Calculated properties

| formula | symmetry | system | theory | remark | result |
|---|---|---|---|---|---|
| tetragonal mercury zinc sulfide (Hg4ZnS5) | I-4m2, tetragonal | - | DFT-PBE | - | ΔHf -0.2 eV atom⁻¹ |
| orthorhombic B3PAs2 | Imm2, orthorhombic | - | GW (G0W0@PBE) | - | calculated bandgap 1.8 eV |
| rhombohedral indium aluminum gallium oxide (In2AlGaO6) | R3, rhombohedral | (0001) plane strained biaxially by -1% | PET-OMat-S (machine-learned potential) | - | strain energy per atom 2.686 meV atom⁻¹; mean in-plane stress σ∥ (positive = tensile) -3.976 GPa |
| In6PAs5 | Pm | - | DFT-PBEsol | - | ΔHf -0.2 eV atom⁻¹ |
| tetragonal strontium ruthenium niobium oxide (Sr2RuNbO6) | P4/mmm, tetragonal | - | DFT-r2SCAN | - | mean density of states in a window of roughly ±0.2 eV centred on EF 0.190 states/eV per atom; maximum site-projected spin moment 0.937 μ_B |
| Ag2Cu3NiSn2 | Pm | -3% biaxial strain in the (100) plane | DFT-PBE | doubtful | strain energy per atom 8.902 meV atom⁻¹ |
| rhombohedral intermetallic TaAl5 | R-3c, rhombohedral | uniaxial [0001] strain of +2.25% | PET-OMat-S (machine-learned potential) | - | volume per atom 16 A^3/atom |
| monoclinic tin platinum sulfide (SnPtS4) | C2/m, monoclinic | under 1 GPa pressure | optB88-vdW | - | volume per atom 21 A^3/atom |
| monoclinic hafnium titanium oxide (HfTi3O8) | C2/m, monoclinic | (100) plane strained biaxially by +4.5% | GFN1-xTB (tight binding) | - | strain energy per atom 28.81 meV atom⁻¹; mean in-plane stress σ∥ (positive = tensile) 10.20 GPa |
| tetragonal magnesium zinc oxide (MgZnO2) | I-42d, tetragonal | (100) plane strained biaxially by -0.5% | DFT-PBEsol | - | c 9.146 Å; density 4.272 g/cc; average nearest-neighbor distance 1.970 Å; minimum first-shell coordination distance d_min of Zn 1.979 Å; maximum distance from Zn to its first-shell neighbors 1.980 Å; out-of-plane strain normal to (100) 0.767 % |
| AlCl3 | - | sheet, +1% biaxial strain in its plane | GLLB-SC | doubtful | hole effective mass (harmonic mean over directions) 2.328 mₑ |
| rhombohedral Sc3PTe7 | R3m, rhombohedral | under 4 GPa pressure | DFT-PBE | - | volume per atom 29 A^3/atom |